| compound | case | method | remark | result |
|---|---|---|---|---|
| 2H-WS$_2$ | H$_\text{i}$–Ta$_\text{W}$ center, 2H polytype, experimental lattice parameters, 0 charge state, C2v-symmetric | HSE06 hybrid DFT | - | mean H–W distance (defect H to 2 W neighbours) 1.833 Å |
| 180° polarization domain wall on the (010) plane of orthorhombic Hf$_{0.5}$Zr$_{0.5}$O$_2$ (space group No. 29, Pca2_1) | with the tetragonal pattern kept and the polar layers in register, cations ordered in planes that alternate along c, at +1% biaxial strain across the polar axis | LDA on r2SCAN+rVV10 geometries | not checked against measurements; may be far too low, as this method favours a form midway through the step | areal energy barrier for the whole domain wall to move by one step, oxygen not leaving its cation tetrahedron 43.2 mJ/m² |
| zircon-type HfSiO$_4$ | Y$_\text{Hf}$–La$_\text{Hf}$ center, charge 0, spin 1, about C1 symmetry, nucleus: Y with 8 O at 2.19 to 2.60 Å, part of the defect, 5.77 Å from the atom with the most spin | r2SCAN on HSE06 geometries | the defect's images may have set the spin's place; the isotropic part lacks core polarization | isotropic HFCC of ⁸⁹Y 2.38 MHz; axial component b of the ⁸⁹Y hyperfine tensor (where A∥ = a + 2b) -0.98 MHz |
| ZrO$_2$ with the monoclinic P21/c structure and 6.25% cationic substitution by Sn | in-plane cell vectors of the polar phase's (001) plane scaled by -2% biaxial strain, own orientation of lowest energy, one special quasi-random Zr$_{30}$Sn$_2$O$_{64}$ cell | DFT-LDA | not checked against measurements | smallest pseudocubic lattice constant 4.914 Å; length of the middle pseudocubic axis 5.112 Å; longest pseudocubic lattice constant 5.323 Å |